{"compound": "cubic Ag3ZnIn", "space_group": "#198", "method": "r²SCAN", "volume [Å³ per atom]": 17.8}
{"compound": "trigonal In2MoO6", "space_group": "#150", "method": "r²SCAN+rVV10", "crystallographic density D_x [g/cc]": 6.43, "energy relative to competing phases [meV/atom]": 20, "energy of cohesion [eV per atom]": 5.13}
{"compound": "MgZnGa2", "space_group": "Pnma", "system": "(010) surface", "method": "r²SCAN", "γ_surf [J m⁻²]": 0.74}
{"compound": "SrS3", "space_group": "Aea2", "method": "rev-vdW-DF2", "E_f [eV per atom]": -1.13}
{"compound": "triclinic Ca2ZrTiGe2O10", "space_group": "#2", "method": "r²SCAN", "maximum directional lattice thermal conductivity at room temperature from the Boltzmann transport equation with r2SCAN [W m⁻¹ K⁻¹]": 3.85}
{"compound": "monoclinic Pd4P", "space_group": "#6", "method": "r²SCAN", "calculated energy band gap [eV]": 0.00}
{"compound": "tetragonal La2SbO(110)", "space_group": "#129", "method": "r²SCAN", "workfunction [eV]": 2.12}
{"compound": "orthorhombic Zn2InPN4", "space_group": "#31", "method": "r²SCAN+rVV10", "net spin moment [μB/atom]": 0.00}